At the r2SCAN meta-GGA level, the neutral V_Al defect in MgAlB4 (space group Immm, no. 71) (24-site supercell, all Δμ = 0 relative to the elemental phases) shows a formation energy of 2.0 eV. According to DFT-LDA, the neutral V_Mo defect (site 1 of 2) in molybdenum mononitride (space group P6_3/mmc, no. 194) (32-atom cell, Mo-rich growth conditions) has a formation energy of 1.7 eV.